Calculations on an In atom (bonded to 5 O; 2.84 Å from the defect) at an O vacancy holding two H (charge +2; as one H on metal and a hydroxyl; the missing O was bonded to 2 In and 2 Zn; nearest metals In at 2.1 Å, In at 2.1 Å, Zn at 2.2 Å, Zn at 2.5 Å and Ga at 3.4 Å) in amorphous InGaZnO4 (cooled at 3 K/ps) with r2SCAN (remark: not checked against measurements; a learned potential made the glass; without the cell's charged background, about 0.2 eV higher per unit of positive charge; with the core hole its sign may differ) yield an In 1s XPS binding energy shift (initial-state approximation) referenced to the mean of all In sites in the defect-free film of 0.44 eV and an In 1s binding energy shift in the initial-state approximation, relative to the same atom without the defect of 0.11 eV.
Calculations on an In atom (bonded to 6 O; 3.64 Å from the defect) at an O vacancy with one H 2.6 Å away (charge -1; as H on metal; the missing O was bonded to 3 In and 1 Ga; the metals nearest to the vacant site are In at 1.7 Å, Ga at 2.2 Å, In at 2.2 Å, Ga at 2.5 Å and Ga at 3.5 Å) in amorphous indium-gallium oxide (2:1 In:Ga) with r2SCAN (remark: not checked against measurements; a learned potential made the glass; metals trap two of the electrons, and in HSE06 such forms are almost never as stable as charge +1; without the cell's charged background, about 0.2 eV higher per unit of positive charge; with the core hole its sign may differ) yield an In 1s XPS binding energy shift (initial-state approximation) referenced to the mean of all In sites in the defect-free film of -0.23 eV and an In 1s binding energy shift in the initial-state approximation, relative to the same atom without the defect of 0.14 eV.
Calculations on an In atom (bonded to 6 O; 2.94 Å from the defect) at two interstitial H from a split H2 (charge 0; as one H on metal and a hydroxyl; the metals nearest to either H are Zn at 1.7 Å, In at 2.1 Å, In at 2.6 Å, In at 2.8 Å and In at 2.9 Å) in amorphous indium-zinc oxide (2:1 In:Zn) with r2SCAN (remark: not checked against measurements; a learned potential made the glass; with the core hole its sign may differ) yield an In 1s XPS binding energy shift (initial-state approximation) referenced to the mean of all In sites in the defect-free film of -0.12 eV and an In 1s binding energy shift in the initial-state approximation, relative to the same atom without the defect of 0.28 eV.
Calculations on an In atom (bonded to 5 O; to 6 O without the defect; 2.05 Å from the defect) at an O vacancy (charge 0; the missing O was bonded to 2 In and 2 Zn; nearest metals In at 1.7 Å, In at 2.0 Å, Zn at 2.1 Å, Zn at 2.5 Å and In at 3.6 Å) in amorphous In-Zn oxide (In:Zn = 1:1) with r2SCAN (remark: not checked against measurements; a learned potential made the glass; with the core hole its sign may differ) yield an In 1s XPS binding energy shift (initial-state approximation) referenced to the mean of all In sites in the defect-free film of 0.41 eV and an In 1s binding energy shift in the initial-state approximation, relative to the same atom without the defect of 0.48 eV.
Calculations on an In atom (bonded to 5 O; 2.97 Å from the defect) at interstitial H (charge -1; as H on metal; nearest metals In at 1.8 Å, In at 2.2 Å, In at 2.8 Å, In at 3.0 Å and In at 3.3 Å) in amorphous indium-zinc oxide (5:1 In:Zn) with r2SCAN (remark: not checked against measurements; a learned potential made the glass; the structure isn't a minimum in HSE06; usually not the lowest form at this charge; without the cell's charged background, about 0.2 eV higher per unit of positive charge; with the core hole its sign may differ) yield an In 1s XPS binding energy shift (initial-state approximation) referenced to the mean of all In sites in the defect-free film of -0.08 eV and an In 1s binding energy shift in the initial-state approximation, relative to the same atom without the defect of -0.01 eV.
Calculations on an In atom (bonded to 5 O; 3.53 Å from the defect) at an O vacancy holding two H (charge 0; as two H on metals; the missing O was bonded to 4 In; nearest metals In at 2.2 Å, In at 2.2 Å, In at 2.2 Å, In at 2.4 Å and In at 3.7 Å) in amorphous In-Ga oxide (In:Ga = 3:1) with r2SCAN (remark: not checked against measurements; a learned potential made the glass; with the core hole its sign may differ) yield an In 1s XPS binding energy shift (initial-state approximation) referenced to the mean of all In sites in the defect-free film of 0.37 eV and an In 1s binding energy shift in the initial-state approximation, relative to the same atom without the defect of -0.02 eV.
Calculations on an In atom (bonded to 5 O; 2.94 Å from the defect) at an O vacancy holding two H (charge 0; as two H on metals; the missing O was bonded to 4 In; nearest metals In at 2.1 Å, In at 2.2 Å, In at 2.4 Å, In at 2.9 Å and In at 3.9 Å) in am-In2O3 with r2SCAN (remark: not checked against measurements; a learned potential made the glass; with the core hole its sign may differ) yield an In 1s XPS binding energy shift (initial-state approximation) referenced to the mean of all In sites in the defect-free film of 0.24 eV and an In 1s binding energy shift in the initial-state approximation, relative to the same atom without the defect of -0.03 eV.
With r2SCAN, we obtain for an In atom (bonded to 5 O; 3.03 Å from the defect) at an O vacancy with one H 2.5 Å away (charge -1; as H on metal; the missing O was bonded to 3 In and 1 Ga; the metals nearest to the vacant site are Ga at 1.6 Å, In at 2.1 Å, In at 2.2 Å, In at 2.4 Å and In at 3.6 Å) in amorphous In-Ga-Zn oxide (In:Ga:Zn = 10:1:1) (remark: not checked against measurements; a learned potential made the glass; the structure isn't a minimum in HSE06; metals trap two of the electrons, and in HSE06 such forms are almost never as stable as charge +1; without the cell's charged background, about 0.2 eV higher per unit of positive charge; with the core hole its sign may differ) an In 1s XPS binding energy shift (initial-state approximation) referenced to the mean of all In sites in the defect-free film of -0.36 eV and an In 1s binding energy shift in the initial-state approximation, relative to the same atom without the defect of -0.03 eV.
With r2SCAN, we obtain for an In atom (bonded to 5 O; 2.51 Å from the defect) at interstitial H (charge -1; as a hydroxyl; nearest metals Zn at 2.4 Å, Zn at 2.4 Å, Zn at 2.4 Å, Zn at 2.4 Å and In at 2.5 Å) in amorphous In-Zn oxide (In:Zn = 1:2) (remark: not checked against measurements; a learned potential made the glass; it may ionize in a larger cell; metals trap two of the electrons, and in HSE06 such forms are almost never as stable as charge +1; without the cell's charged background, about 0.2 eV higher per unit of positive charge; with the core hole its sign may differ) an In 1s XPS binding energy shift (initial-state approximation) referenced to the mean of all In sites in the defect-free film of 0.12 eV and an In 1s binding energy shift in the initial-state approximation, relative to the same atom without the defect of 0.10 eV.